DFT results

Compound	Symmetry	Case	Theory	Result
MgY2S3 (magnesium yttrium sulfide)	P-3m1, no. 164	neutral Y interstitial (Y_i), 24-atom cell	TM	density of electronic states g(E) within roughly 0.4 eV on either side of the Fermi level 0.385 states/eV per atom
Ca-Sc-Al-Zn compound Ca2Sc2AlZn7	Cmm2, no. 35	close pair	DFT (r2SCAN)	shortest Al–Al distance 2.719 Å